PtNi3Al4 (space group P4/mmm), under biaxial strain of +1.6% in the (001) plane; DFT-PBE; lattice parameter along the a axis: 2.960 Å; lattice parameter c: 11.72 Å; crystal density: 7.746 g/cc; average nearest-neighbor distance ⟨d_NN⟩: 2.538 Å; distance from platinum to the closest atom in its first coordination shell: 2.660 Å; distance from platinum to the furthest atom in its first coordination sphere: 3.042 Å
ScB3O6 (space group C2); DFT-PBE; lowest zone-center optical phonon frequency (negative if imaginary): 141.2 cm⁻¹
Sr2RuNbO6 (space group P4/mmm), under biaxial strain of -1.5% in the (001) plane; DFT-PBE; relative change in the (001) interplanar spacing: 0.728 %
Ag2CuIn (space group P3m1), 2 GPa; DFT (LDA); average DOS within approximately ±0.4 eV of the Fermi level: 0.303 states/eV per atom
CsCu4As3 (space group P4/mmm); PET-OMat-S (machine-learned potential); bulk modulus B: 37 GPa
Sc2InN3 (space group C2/m), under biaxial strain of -2.4% in the (001) plane; DFT (LDA); hole effective mass (harmonic mean over directions): 0.445 mₑ; mean biaxial stress (tension positive): -11.80 GPa
Hf3Si3N8 (space group P-6); DFT-HSE06; computed E_gap: 3.41 eV
ordered Hf0.5Ti0.5O2 (space group R-3m); LDA+U; computed E_g^dir: 2.413 eV
ZnGa2S4 (space group Ama2); PET-MAD-S 1.6 (machine-learned potential); atomic volume: 21.0 Å³ per atom
YSc3Al2N6 (space group Cm), -1.5% uniaxial deformation along [001]; DFT-PBE; computed E_g^dir: 0.644 eV
ordered Ge1.5Si1.5N4 (space group P-6), (0001) in-plane biaxial strain of -3%, no out-of-plane cell relaxation; LAK; computed E_gap: 4.61 eV
Cs2SnCl6 (space group Fm-3m), 1 GPa; DFT-HSE06; computed E_gap: 3.87 eV; vs experiment: Cs2SnCl6 (vacancy-ordered double perovskite, Fm-3m) at ambient pressure: band gap 3.9 eV